PBEsol on r2SCAN+rVV10 geometries predicts that rock-salt MgO with 1 Be for Mg in 16 formula units ((111) film at -1% biaxial strain, space group Cm, pseudocubic axes a ≤ b ≤ c) (remark: not checked against measurements) has an average BEC of Mg along a of 1.96 e, an avg. Mg Born effective charge (BEC, bb component) of 1.96 e, a Born effective charge along c averaged over all Mg ions of 1.96 e, an average BEC of Be along a of 2.05 e, an avg. Be Born effective charge (BEC, bb component) of 2.05 e and a Born effective charge along c averaged over all Be ions of 2.04 e.

PBEsol on r2SCAN+rVV10 geometries predicts that a (110) superlattice of rock-salt MgO and BeO (1 and 1 cation planes in turn, stress-free, space group P21, pseudocubic axes a ≤ b) (remark: not checked against measurements; the rock-salt cell is probably only metastable) has an average BEC of Mg along a of 2.00 e, an avg. Mg Born effective charge (BEC, bb component) of 2.02 e, a Born effective charge along c averaged over all Mg ions of 1.94 e, an average BEC of Be along a of 1.84 e, an avg. Be Born effective charge (BEC, bb component) of 1.51 e and a Born effective charge along c averaged over all Be ions of 1.83 e.

PBEsol on r2SCAN+rVV10 geometries gives anatase TiO2 co-doped with 1 Mg and 2 Ta on Ti sites per 8 formula units (most stable configuration found, fully relaxed cell, Cm symmetry, parent anatase axes a ≤ b) (remark: not checked against measurements) an average BEC of Mg along a of 2.33 e, an avg. Mg Born effective charge (BEC, bb component) of 2.34 e, a Born effective charge along c averaged over all Mg ions of 2.47 e, an average BEC of O along a of -3.02 e, an avg. O Born effective charge (BEC, bb component) of -3.01 e and a Born effective charge along c averaged over all O ions of -2.64 e.